Formula; Case; Functional; Remark; Result
the transition state for diffusion of N into the Si/Ti-terminated C54-TiSi2(131) surface; axes a < b < c, the most weakly bound atom of an adsorbed layer of 5.4 N atoms/nm² (4 per cell), with the others left on the surface, between its most stable site up to 2.15 Å deep and that 2.15 to 4.3 Å deep; rev-vdW-DF2; -; "Δz of N from the topmost clean-surface atoms (positive outward) -2.04 Å; distance between N and the closest Si atom 1.71 Å; distance between N and the closest Ti atom 1.86 Å; distance from N to its nearest N neighbor in the adlayer 3.85 Å; Bader net atomic charge Q(N) -1.74 e"
transition state for diffusion of N into the Si-terminated MnP-type RhSi(011) surface; axes b < a < c, the most weakly bound atom of an adsorbed layer of 5.1 N atoms/nm² (4 per cell), with the others left on the surface, between its most stable site on the surface and that up to 2.15 Å deep; rev-vdW-DF2; the saddle leads to a state with another adatom moved; "Δz of N from the topmost clean-surface atoms (positive outward) -0.92 Å; distance between N and the closest Si atom 1.81 Å; distance between N and the closest Rh atom 1.98 Å; distance from N to its nearest N neighbor in the adlayer 2.90 Å; Bader net atomic charge Q(N) -1.22 e"